First-principles data

| crystal | symmetry | functional | remark | theoretical density [g cm⁻³] |
|---|---|---|---|---|
| Ba₃Ge₂Sb₂ | Immm | r²SCAN+rVV10 | - | 5.43 |
| EuTmCuS₃ | Cmcm | r2SCAN | elastically unstable | 6.42 |
| La₂AgAu₄Ge₃ | P-4m2 | r2SCAN | - | 10.8 |
| Ga4V2O9 | P-3c1 | r²SCAN+U | - | 5.89 |
| Si(PO₄)(OH) | C2/c | r2SCAN | - | 3.30 |
| Sr13Si14O | C2/m | r2SCAN | - | 3.50 |
| LaGa₃Ge | Cmcm | r2SCAN | elastically unstable | 6.65 |
| Sr2Rh3PdBi4 | P-4m2 | r²SCAN+rVV10 | - | 9.82 |
| La₅Rh₂Sn | I4/mcm | r2SCAN | - | 7.26 |
| perovskite ScRhO₃ | - | r2SCAN | - | 6.27 |
| Sr₂La₂CoFeO₈ | Pm | r²SCAN+U | - | 6.18 |
| Ba₂Pt₄Ge₃Sb | P-4m2 | r2SCAN | - | 10.6 |